Formula; Case; Method; Remark; Polarisation along the film normal at mid-thickness as a proportion of its bulk value [%]
shorted metal-ferroelectric-metal structure of Pca2_1 Hf0.5Zr0.5O2(111) with Ru(0001) as top and bottom electrodes; 6 cation planes thick, ordered alloy, hcp Ru strained to fit the film, abrupt single-domain model, polarization counted from cubic fluorite, with 1 O removed for each outermost cation at its top interface, polarized away from the top interface; r2SCAN+rVV10; not checked against measurements; 118
wurtzite GaN(0001) slab between two WSi2(110) contacts held at equal potential; 8 cation planes thick, tetragonal WSi2 strained to fit the film, abrupt single-domain model; r2SCAN+rVV10; "not checked against measurements; the electrode is strained by up to 6.1%; an electrode reconstructed"; 101
hexagonal wurtzite AlN(0001) slab between the N-terminated (111) surfaces of two NbN electrodes shorted together; 8 cation planes thick, rock-salt NbN strained to fit the film, abrupt single-domain model; r2SCAN+rVV10; "not checked against measurements; an electrode reconstructed"; 98
shorted metal-ferroelectric-metal structure of Pca2_1 Hf0.5Zr0.5O2(001) with Mo(110) as top and bottom electrodes; 6 cation planes thick, ordered alloy, bcc Mo strained to fit the film, abrupt single-domain model, polarization counted from cubic fluorite; r2SCAN+rVV10; "not checked against measurements; the film is so thin that its interfaces distort its middle"; 96
wurtzite GaN(0001) thin-film capacitor with its top and bottom Ag(111) electrodes shorted together; 8 cation planes thick, fcc Ag strained to fit the film, abrupt single-domain model; r2SCAN+rVV10; not checked against measurements; 98
hexagonal wurtzite AlN(0001) slab between the Al-terminated (001) surfaces of two NiAl electrodes shorted together; 8 cation planes thick, CsCl-type NiAl strained to fit the film, abrupt single-domain model; r2SCAN+rVV10; "not checked against measurements; the electrode is strained by up to 6.0%"; 102
a shorted capacitor of tetragonal (P4mm) BaTiO3 (001) between Ir-ended IrAl(001) electrodes; 16 cation planes thick, ending in TiO2 below and BaO above, CsCl-type IrAl strained to fit the film, abrupt single-domain model, polarized toward the top interface; r2SCAN+rVV10; "not checked against measurements; the electrode is strained by up to 6.2%"; 110
a shorted capacitor of polar (Pca21) HfO2 (001) between C-ended TaC(111) electrodes; 8 cation planes thick, rock-salt TaC strained to fit the film, single domain, polarization counted from cubic fluorite; r2SCAN+rVV10; "not checked against measurements; an electrode reconstructed; an interface reacted"; 116
slab of Pca2_1 HfO2(001) in contact on both sides with the Si face of short-circuited CoSi2(001) electrodes; 8 cation planes thick, fluorite-type CoSi2 strained to fit the film, abrupt single-domain model, polarization counted from cubic fluorite; r2SCAN+rVV10; "not checked against measurements; the electrode is strained by up to 5.6%"; 100
shorted metal-ferroelectric-metal structure of Pca2_1 Hf0.5Zr0.5O2(001) with W(110) as top and bottom electrodes; 8 cation planes thick, ordered alloy, bcc W strained to fit the film, abrupt single-domain model, polarization counted from cubic fluorite, with 1/2 O removed for each outermost cation at its top interface, polarized away from the top interface; r2SCAN+rVV10; not checked against measurements; 107
shorted capacitor of polar (Pca21) Hf0.5Zr0.5O2 (001) on Ti-ended TiN(111) and under W(110); 8 cation planes thick, ordered alloy, rock-salt TiN and bcc W strained to fit the film, abrupt single-domain model, polarization counted from cubic fluorite, polarized toward the top interface; r2SCAN+rVV10; not checked against measurements; 115
hexagonal wurtzite Al0.67Sc0.33N(0001) slab between the Ti-terminated (111) surfaces of two TiN electrodes shorted together; 10 cation planes thick, ordered alloy with zigzag chains of the rarer cation, rock-salt TiN strained to fit the film, abrupt single-domain model; r2SCAN+rVV10; "not checked against measurements; the electrode is strained by up to 5.6%"; 105